Calculated properties

According to r²SCAN+rVV10, the reaction O-H* + Hf(NMe2)4 → O-Hf(NMe2)3* + HNMe2 (Hf(NMe2)4 = tetrakis(dimethylamido)hafnium) at a full inhibitor layer of butanoic acid (bound by nPrCOOH + OH* → C4H7O2* + H2O; 5.0 per nm²), less one molecule per cell, on OH-terminated amorphous HfO2 (6.7 OH nm⁻²) (cell footprint 1.19 nm²) (remark: a surface atom is drawn up, over an unknown barrier; an unconfirmed saddle; one patch of a glass that a learned potential made) has a Bader atomic charge of the O atom taking part in the reaction, at the transition state of -1.33 e, a Bader atomic charge of the H atom taking part in the reaction, at the transition state of 0.56 e, a Bader atomic charge of the Hf atom taking part in the reaction, at the transition state of 2.50 e and a Bader atomic charge of the N atom taking part in the reaction, at the transition state of -1.25 e.